Formula & Space group & System & Functional & Remark & Result \\
\hline
(10$\bar{1}$0) Hf$_3$RhAu$_2$Al$_3$ surface & P$\bar{6}$2m & 17.3-Å-thick slab & PBEsol & - & DOS near E$_F$ (about ±0.2 eV) 0.523 states/eV per atom \\
BaFeNiP$_2$ & Imm2 & - & PBEsol+DMFT & - & largest persistent d-electron local moment in the paramagnet 0.670 Bohr magnetons; largest equal-time local magnetic moment of any d shell 1.827 Bohr magnetons \\
(010) Sc$_2$Ge$_2$Se$_5$ surface & Cm & 5.5-Å-thick slab & LDA & - & CBM depth below vacuum 3.73 eV \\
Cu2HgSiS2Te2 & C2 & Zn substituting for Cu, 1 in 8 & PBEsol & doubtful & ΔE$_{sub}$ 0.11 eV \\
Ba$_7$Bi$_3$O$_2$ & I4/mmm & neutral missing Ba atom (site 2 of 3), supercell of 24 atoms & r2SCAN-L & - & DOS near E$_F$ (about ±0.4 eV) 0.040 states/eV per atom \\
Rh$_3$Cu$_3$S$_8$ & R$\bar{3}$m & neutral missing S atom (next to 2 Cu and 2 Rh), relative to the pure elements, supercell of 28 atoms & r²SCAN & - & defect formation energy 1.36 eV \\
Cu$_2$FeGeSe$_4$ & Fmm2 & Co replacing Cu, sublattice concentration 1/8 & r²SCAN & - & DOS near E$_F$ (about ±0.4 eV) 0.156 states/eV per atom; electron spin polarization in an energy window around E$_F$ -16.20 %; total magnetic moment per cell 2.008 Bohr magnetons; largest atomic spin magnetic moment 3.347 Bohr magnetons \\
Hf$_3$TiSe$_8$ & P$\bar{3}$m1 & - & HSE06+D3(BJ) & - & theoretical largest energy gap near the Fermi level 0.424 eV; theoretical HOMO-LUMO gap 0.424 eV \\
CsKMg2SbAs & Imm2 & - & BEEF-vdW & - & theoretical E$_{gap}$ 0.92 eV \\
Ni3Ti-type TiPd$_3$ & - & As replacing Pd (site 2 of 2), sublattice concentration 1/36 & HSE06 & doubtful: it includes the strain energy of another functional's geometry & ΔE$_{sub}$ 1.49 eV \\
Hf$_2$Ni$_3$CuAl$_2$ & P3m1 & neutral Al-on-Ni antisite (next to 3 Al, 4 Hf and 4 Ni), supercell of 32 atoms & PBEsol & - & DOS near E$_F$ (about ±0.4 eV) 0.498 states/eV per atom \\
(10$\bar{1}$1) La$_2$Pd$_6$In surface & P$\bar{3}$m1 & 7.7-Å-thick slab & HSE06 & - & theoretical E$_{gap}$ 0.00 eV \\
Mg$_4$PdAl & I422 & - & r²SCAN & - & DOS near E$_F$ (about ±0.2 eV) 0.301 states/eV per atom \\
monoclinic Al$_{4}$As$_{6}$GaIn & Cm & - & HSE06 & - & theoretical E$_{gap}$ 1.85 eV \\
YCu$_2$Si$_2$ & - & thin (100)-oriented layer, about 8 Å thick, with gold in place of the outermost copper & HISS & - & DOS near E$_F$ (about ±0.2 eV) 0.311 states/eV per atom \\
LaZrPd2 & P4/mmm & (110) surface, 4.7 Å film & TM & - & DOS near E$_F$ (about ±0.2 eV) 1.279 states/eV per atom \\
FeCoPd$_2$Ni$_5$ & Cm & - & r²SCAN & - & magnetic moment 1.03 μ_B/atom \\
InSiTe$_3$ & P$\bar{3}$1m & Bi replacing In, sublattice concentration 1/6 & MACE-MPA-0 (machine-learned potential) & doubtful: it includes the strain energy of another functional's geometry & ΔE$_{sub}$ 0.09 eV \\
PdZn$_3$ & C2/m & neutral N interstitial defect, Pd-rich limit, 32-atom supercell & PET-MAD-S 1.6 (machine-learned potential) & - & defect formation energy 1.56 eV \\
YWB4 & Pbam & (010) surface, 17.4 Å film & r2SCAN+D3(BJ) & - & E$_{vac}$ − E$_F$ 4.34 eV \\
MgInBi & Pnma & neutral Bi-on-In antisite, relative to the pure elements, supercell of 24 atoms & r²SCAN & - & defect formation energy 0.64 eV \\
A-type Y$_2$O$_3$ & P$\bar{3}$m1 & P replacing O (6-fold site), sublattice concentration 1/18 & r²SCAN & - & lattice constant a 3.696 angstrom; cell length c 5.961 angstrom; ⟨d⟩ from the doped site to its 6 NNs 2.752 angstrom; volume change per atom 4.221 % \\
In5P4Sb & Cm & neutral Sb-on-In antisite (site 4 of 5), 30-atom cell & r²SCAN & - & mean outward displacement of first-shell atoms from the defect site 0.129 angstrom; displacement d$_{max}$ of the most displaced host atom 0.200 angstrom \\
AgNCO & P2$_1$/m & neutral C-on-N antisite, supercell of 32 atoms & r2SCAN+D4 & - & total magnetic moment per cell 1 Bohr magnetons; largest atomic spin magnetic moment 0.190 Bohr magnetons \\
(101) RuNi$_8$ surface & I4/mmm & 12.7-Å-thick slab & HSE06 & doubtful: it includes the strain energy of another functional's geometry & surface energy per unit area 1.90 J/m² \\
(11$\bar{2}$0) MgTiN$_2$ surface & R$\bar{3}$m & 13.5-Å-thick slab & r2SCAN+D3(BJ)-ATM & - & surface energy per unit area 2.83 J/m² \\
(010) InGaN$_2$ surface & Pmc2$_1$ & 11.6-Å-thick slab & LDA & - & CBM depth below vacuum 4.46 eV \\
Y$_7$RuO$_{12}$ & P1 & short dopant–dopant distance & r2SCAN-L & doubtful: it includes the strain energy of another functional's geometry & pair binding energy (negative = bound) -0.279 eV \\
Hf$_2$VS$_6$ & R$\bar{3}$ & - & r2SCAN+rVV10 & - & magnetic moment 0.11 μ_B/atom \\
(10$\bar{1}$0) Cr$_2$Al surface & P$\bar{3}$m1 & 3.5-Å-thick slab & r²SCAN & - & E$_{vac}$ − E$_F$ 3.87 eV \\
(11$\bar{2}$0) Rb$_2$K$_2$BeAs$_2$ surface & R$\bar{3}$m & 8.5-Å-thick slab & PBEsol & - & theoretical E$_{gap}$ 0.27 eV \\
(100) TiPt$_3$ surface & I4/mmm & 7.8-Å-thick slab & HISS & doubtful: it includes the strain energy of another functional's geometry & surface energy per unit area 2.58 J/m² \\